1. L10 VPt: DFT (PBEsol) energy of formation -0.57 eV/atom
2. hexagonal TaCu₃ intermetallic (space group P6₃/mmc): DFT (r2SCAN) energy of formation 0.17 eV/atom
3. HgBeC4N4S4 (space group I-4): DFT (r2SCAN) energy of formation -0.09 eV/atom
4. trigonal Ge3 S4 Se2 (space group P3m1): DFT (LDA) (remark: doubtful: it includes the strain energy of another functional's geometry) energy of formation -0.28 eV/atom